Calculated properties

[r2SCAN ΔSCF] monoclinic hafnium oxide (space group P2_1/c), Te replacing O, charge +2, on the O site with 3 Hf at 2.04 to 2.14 Å, atom: Hf with 6 O at 2.02 to 2.44 Å and 1 Te at 2.60 Å, 2.5 Å from the defect (remark: such values missed their lab check, which had only other elements; the frozen core may make Hf's shifts 10 to 20% too large): initial-state contribution to the Hf 4f core-level shift relative to the perfect crystal = 0.36 eV